[HSE06 on r²SCAN geometries] amorphous oxide with a metal composition of In:Ga:Zn = 3:1:1, H atom (neighbours In at 1.82 Å (which has 4 O), In at 1.99 Å (4 O); nearest O at 2.48 and 2.71 Å) at an O vacancy holding one H (charge +1; as H on metal; the missing O was bonded to 3 In; nearest metals In at 2.1 Å, In at 2.1 Å, In at 2.1 Å, Ga at 3.5 Å and In at 3.8 Å) (remark: such values missed their lab check, which had only other elements; a learned potential made the glass): quadrupolar coupling C_Q(²H) = 0.066 MHz, asymmetry parameter η of the electric field gradient tensor = 0.13
[r²SCAN] low-density a-InGaZnO4 (ρ = 5.24 g/cm³), H atom (neighbours Ga at 1.61 Å (which has 4 O), Ga at 1.79 Å (4 O); nearest O at 2.26 and 2.41 Å) at interstitial H (charge -1; as H on metal; nearest metals Ga at 1.6 Å, Ga at 1.8 Å, Ga at 2.6 Å, Zn at 2.7 Å and Zn at 3.4 Å) (remark: such values missed their lab check, which had only other elements; a learned potential made the glass; usually not the lowest form at this charge): quadrupolar coupling C_Q(²H) = 0.061 MHz, asymmetry parameter η of the electric field gradient tensor = 0.63
[HSE06 on r²SCAN geometries] amorphous In-Ga-Zn oxide (In:Ga:Zn = 10:1:1), H atom (neighbours In at 1.89 Å (which has 5 O), In at 2.24 Å (4 O); nearest O at 2.71 and 2.80 Å) at an O vacancy holding two H (charge +2; as one H on metal and a hydroxyl; the missing O was bonded to 2 In, 1 Ga and 1 Zn; nearest metals In at 2.1 Å, Zn at 2.2 Å, In at 2.2 Å, Ga at 2.4 Å and Ga at 3.7 Å) (remark: such values missed their lab check, which had only other elements; a learned potential made the glass): quadrupolar coupling C_Q(²H) = 0.033 MHz, asymmetry parameter η of the electric field gradient tensor = 0.51
[r²SCAN] indium gallium oxide (amorphous, 3 In per 1 Ga), H atom (neighbours Ga at 1.64 Å (which has 3 O), In at 2.25 Å (5 O); nearest O at 2.69 and 2.70 Å) at an O vacancy holding one H (charge -1; as H on metal; the missing O was bonded to 3 In and 1 Ga; nearest metals Ga at 1.6 Å, In at 2.3 Å, In at 2.6 Å, In at 3.0 Å and In at 3.6 Å) (remark: such values missed their lab check, which had only other elements; a learned potential made the glass; it may ionize in a larger cell; metals trap two of the electrons, and in HSE06 such forms are almost never as stable as charge +1): quadrupolar coupling C_Q(²H) = 0.058 MHz, asymmetry parameter η of the electric field gradient tensor = 0.34
[r²SCAN] amorphous In-Ga-Zn oxide (In:Ga:Zn = 1:3:6), H atom (neighbours Ga at 1.59 Å (which has 3 O), Zn at 2.05 Å (4 O); nearest O at 2.51 and 2.65 Å) at an O vacancy holding one H (charge +1; as H on metal; the missing O was bonded to 2 Ga and 2 Zn; nearest metals Ga at 1.8 Å, Ga at 2.3 Å, Zn at 2.3 Å, Zn at 2.5 Å and Zn at 3.2 Å) (remark: such values missed their lab check, which had only other elements; a learned potential made the glass): quadrupolar coupling C_Q(²H) = 0.069 MHz, asymmetry parameter η of the electric field gradient tensor = 0.22
[LAK on r²SCAN geometries] amorphous oxide with a metal composition of In:Ga:Zn = 4:1:1, H atom (neighbours In at 1.91 Å (which has 5 O), In at 2.23 Å (4 O); nearest O at 2.62 and 2.64 Å) at an O vacancy holding one H (charge +1; as H on metal; the missing O was bonded to 3 In and 1 Ga; nearest metals In at 2.1 Å, Ga at 2.2 Å, In at 2.3 Å, In at 2.7 Å and Zn at 3.0 Å) (remark: such values missed their lab check, which had only other elements; a learned potential made the glass): quadrupolar coupling C_Q(²H) = 0.023 MHz, asymmetry parameter η of the electric field gradient tensor = 0.15
[r²SCAN] amorphous In-Ga oxide (In:Ga = 2:1), H atom (neighbours In at 1.76 Å (which has 5 O), In at 2.22 Å (6 O); nearest O at 2.16 and 2.41 Å) at interstitial H (charge -1; as H on metal; nearest metals In at 1.8 Å, In at 2.2 Å, Ga at 2.3 Å, In at 2.6 Å and Ga at 3.5 Å) (remark: such values missed their lab check, which had only other elements; a learned potential made the glass; usually not the lowest form at this charge): quadrupolar coupling C_Q(²H) = 0.050 MHz, asymmetry parameter η of the electric field gradient tensor = 0.32
[LAK on r²SCAN geometries] amorphous oxide with a metal composition of In:Ga:Zn = 3:1:2, H atom (neighbours Ga at 1.60 Å (which has 3 O), In at 2.18 Å (4 O); nearest O at 2.56 and 2.65 Å) at an O vacancy holding one H (charge +1; as H on metal; the missing O was bonded to 2 In and 1 Ga; nearest metals Ga at 1.8 Å, In at 2.2 Å, In at 2.4 Å, Ga at 3.4 Å and Zn at 3.5 Å) (remark: such values missed their lab check, which had only other elements; a learned potential made the glass): quadrupolar coupling C_Q(²H) = 0.076 MHz, asymmetry parameter η of the electric field gradient tensor = 0.23
[r²SCAN] gallium zinc oxide (amorphous, 1 Ga per 1 Zn), H atom (neighbours Zn at 1.64 Å (which has 3 O), Zn at 1.66 Å (3 O); nearest O at 2.47 and 2.57 Å) at an O vacancy holding one H (charge -1; as H on metal; the missing O was bonded to 2 Ga and 2 Zn; nearest metals Ga at 1.3 Å, Zn at 1.8 Å, Zn at 2.1 Å, Zn at 3.2 Å and Zn at 3.4 Å) (remark: such values missed their lab check, which had only other elements; a learned potential made the glass; metals trap two of the electrons, and in HSE06 such forms are almost never as stable as charge +1): quadrupolar coupling C_Q(²H) = 0.072 MHz, asymmetry parameter η of the electric field gradient tensor = 0.36
[r²SCAN] amorphous oxide with a metal composition of In:Ga:Zn = 1:3:2, H atom (of a hydroxyl; nearest O at 0.979 and 1.94 Å; its O has Ga at 1.83 Å (which has 4 O), Zn at 2.19 Å (3 O)) at interstitial H (charge -1; as a hydroxyl; nearest metals Ga at 2.3 Å, Zn at 2.5 Å, Ga at 2.8 Å, Zn at 2.8 Å and Ga at 2.9 Å) (remark: such values missed their lab check, which had only other elements; a learned potential made the glass; metals trap two of the electrons, and in HSE06 such forms are almost never as stable as charge +1): quadrupolar coupling C_Q(²H) = 0.250 MHz, asymmetry parameter η of the electric field gradient tensor = 0.04
[HSE06 on r²SCAN geometries] amorphous oxide with a metal composition of In:Ga:Zn = 5:1:6, H atom (neighbours Zn at 1.67 Å (which has 3 O), In at 1.84 Å (5 O); nearest O at 2.46 and 2.65 Å) at an O vacancy holding one H (charge -1; as H on metal; the missing O was bonded to 1 In and 3 Zn; nearest metals Zn at 1.6 Å, Zn at 1.8 Å, In at 2.0 Å, Zn at 2.2 Å and Zn at 3.1 Å) (remark: such values missed their lab check, which had only other elements; a learned potential made the glass; it may ionize in a larger cell; metals trap two of the electrons, and in HSE06 such forms are almost never as stable as charge +1): quadrupolar coupling C_Q(²H) = 0.079 MHz, asymmetry parameter η of the electric field gradient tensor = 0.23
[r²SCAN] amorphous oxide with a metal composition of In:Ga:Zn = 1:1:2, H atom (neighbours Ga at 1.67 Å (which has 3 O), Zn at 1.71 Å (3 O); nearest O at 2.75 and 2.78 Å) at an O vacancy holding one H (charge -1; as H on metal; the missing O was bonded to 1 Ga and 2 Zn; nearest metals Ga at 1.8 Å, Zn at 2.0 Å, Zn at 2.6 Å, Zn at 3.2 Å and Zn at 3.7 Å) (remark: such values missed their lab check, which had only other elements; a learned potential made the glass; it may ionize in a larger cell; metals trap two of the electrons, and in HSE06 such forms are almost never as stable as charge +1; includes a lasting rearrangement of the glass): quadrupolar coupling C_Q(²H) = 0.075 MHz, asymmetry parameter η of the electric field gradient tensor = 0.26
[r²SCAN] gallium zinc oxide (amorphous, 1 Ga per 5 Zn), H atom (of a hydroxyl; nearest O at 0.967 and 2.48 Å; its O has Zn at 1.94 Å (which has 4 O), Zn at 2.08 Å (4 O), Zn at 2.12 Å (4 O)) at interstitial H (charge +1; as a hydroxyl; nearest metals Zn at 2.4 Å, Zn at 2.6 Å, Zn at 2.6 Å, Zn at 2.6 Å and Zn at 2.7 Å) (remark: such values missed their lab check, which had only other elements; a learned potential made the glass): quadrupolar coupling C_Q(²H) = 0.298 MHz, asymmetry parameter η of the electric field gradient tensor = 0.04
[HSE06 on r²SCAN geometries] amorphous Ga2O3, H atom (of a hydroxyl; nearest O at 0.968 and 2.30 Å; its O has Ga at 1.88 Å (which has 5 O), Ga at 2.08 Å (6 O)) at interstitial H (charge -1; as a hydroxyl; nearest metals Ga at 2.4 Å, Ga at 2.4 Å, Ga at 2.8 Å, Ga at 3.2 Å and Ga at 3.4 Å) (remark: such values missed their lab check, which had only other elements; a learned potential made the glass; metals trap two of the electrons, and in HSE06 such forms are almost never as stable as charge +1; includes a lasting rearrangement of the glass): quadrupolar coupling C_Q(²H) = 0.292 MHz, asymmetry parameter η of the electric field gradient tensor = 0.08
[r²SCAN] amorphous oxide with a metal composition of In:Ga:Zn = 2:2:1, H atom (neighbours In at 1.82 Å (which has 5 O), In at 2.06 Å (5 O); nearest O at 2.54 and 2.63 Å) at interstitial H (charge -1; as H on metal; nearest metals In at 1.8 Å, In at 2.1 Å, Ga at 3.3 Å, Zn at 3.4 Å and In at 3.6 Å) (remark: such values missed their lab check, which had only other elements; a learned potential made the glass; usually not the lowest form at this charge): quadrupolar coupling C_Q(²H) = 0.047 MHz, asymmetry parameter η of the electric field gradient tensor = 0.48
[r²SCAN] amorphous oxide with a metal composition of In:Ga:Zn = 4:2:3, H atom (neighbours In at 1.82 Å (which has 4 O); nearest O at 2.65 and 2.69 Å) at interstitial H (charge -1; as H on metal; nearest metals In at 1.8 Å, Ga at 2.3 Å, Ga at 2.7 Å, Zn at 2.8 Å and Zn at 3.0 Å) (remark: such values missed their lab check, which had only other elements; a learned potential made the glass; usually not the lowest form at this charge): quadrupolar coupling C_Q(²H) = 0.046 MHz, asymmetry parameter η of the electric field gradient tensor = 0.15
[LAK on r²SCAN geometries] amorphous In-Ga-Zn oxide (In:Ga:Zn = 2:1:1), H atom (neighbours In at 1.84 Å (which has 5 O), Zn at 1.86 Å (4 O), Zn at 1.87 Å (4 O); nearest O at 2.33 and 2.37 Å) at interstitial H (charge -1; as H on metal; nearest metals In at 1.8 Å, Zn at 1.9 Å, Zn at 1.9 Å, Zn at 2.3 Å and Ga at 3.2 Å) (remark: such values missed their lab check, which had only other elements; a learned potential made the glass; usually not the lowest form at this charge): quadrupolar coupling C_Q(²H) = 0.046 MHz, asymmetry parameter η of the electric field gradient tensor = 0.66
[LAK on r²SCAN geometries] indium zinc oxide (amorphous, 1 In per 1 Zn), H atom (of a hydroxyl; nearest O at 0.993 and 1.67 Å; its O has Zn at 2.02 Å (which has 4 O), In at 2.19 Å (6 O)) at interstitial H (charge -1; as a hydroxyl; nearest metals Zn at 2.5 Å, Zn at 2.5 Å, Zn at 2.6 Å, In at 2.6 Å and In at 2.6 Å) (remark: such values missed their lab check, which had only other elements; a learned potential made the glass; metals trap two of the electrons, and in HSE06 such forms are almost never as stable as charge +1): quadrupolar coupling C_Q(²H) = 0.203 MHz, asymmetry parameter η of the electric field gradient tensor = 0.03
[LAK on r²SCAN geometries] indium zinc oxide (amorphous, 1 In per 3 Zn), H atom (neighbours Zn at 1.69 Å (which has 3 O), Zn at 1.79 Å (3 O); nearest O at 2.84 and 2.84 Å) at an O vacancy holding one H (charge +1; as H on metal; the missing O was bonded to 1 In and 3 Zn; nearest metals Zn at 1.9 Å, Zn at 2.0 Å, In at 2.3 Å, Zn at 2.4 Å and Zn at 3.1 Å) (remark: such values missed their lab check, which had only other elements; a learned potential made the glass; the sign means little, as η is near 1): quadrupolar coupling C_Q(²H) = 0.036 MHz, asymmetry parameter η of the electric field gradient tensor = 0.97
[HSE06 on r²SCAN geometries] amorphous In-Ga-Zn oxide (In:Ga:Zn = 3:2:1), H atom (of a hydroxyl; nearest O at 0.985 and 1.75 Å; its O has In at 2.15 Å (which has 6 O), In at 2.19 Å (5 O), Zn at 2.42 Å (5 O)) at interstitial H (charge +1; as a hydroxyl; nearest metals In at 2.4 Å, In at 2.6 Å, Ga at 2.6 Å, Ga at 2.6 Å and Zn at 2.7 Å) (remark: such values missed their lab check, which had only other elements; a learned potential made the glass): quadrupolar coupling C_Q(²H) = 0.233 MHz, asymmetry parameter η of the electric field gradient tensor = 0.07
[HSE06 on r²SCAN geometries] amorphous oxide with a metal composition of In:Ga:Zn = 1:1:4, H atom (neighbours Zn at 1.68 Å (which has 3 O), In at 1.83 Å (4 O); nearest O at 2.25 and 2.56 Å) at interstitial H (charge -1; as H on metal; nearest metals Zn at 1.7 Å, In at 1.8 Å, Zn at 2.6 Å, Ga at 3.2 Å and Zn at 3.2 Å) (remark: such values missed their lab check, which had only other elements; a learned potential made the glass; usually not the lowest form at this charge): quadrupolar coupling C_Q(²H) = -0.044 MHz, asymmetry parameter η of the electric field gradient tensor = 0.82
[LAK on r²SCAN geometries] amorphous oxide with a metal composition of In:Ga:Zn = 1:2:1, H atom (neighbours Zn at 1.67 Å (which has 3 O), Ga at 1.86 Å (4 O); nearest O at 2.47 and 2.63 Å) at interstitial H (charge -1; as H on metal; nearest metals Zn at 1.7 Å, Ga at 1.9 Å, Zn at 2.6 Å, Ga at 2.9 Å and In at 3.0 Å) (remark: such values missed their lab check, which had only other elements; a learned potential made the glass; usually not the lowest form at this charge; includes a lasting rearrangement of the glass): quadrupolar coupling C_Q(²H) = 0.057 MHz, asymmetry parameter η of the electric field gradient tensor = 0.23
[LAK on r²SCAN geometries] amorphous In-Ga-Zn oxide (In:Ga:Zn = 2:3:1), H atom (neighbours In at 1.79 Å (which has 4 O), In at 2.06 Å (5 O); nearest O at 2.49 and 2.63 Å) at interstitial H (charge -1; as H on metal; nearest metals In at 1.8 Å, In at 2.1 Å, Ga at 2.9 Å, In at 3.0 Å and Ga at 3.4 Å) (remark: such values missed their lab check, which had only other elements; a learned potential made the glass; usually not the lowest form at this charge): quadrupolar coupling C_Q(²H) = 0.067 MHz, asymmetry parameter η of the electric field gradient tensor = 0.09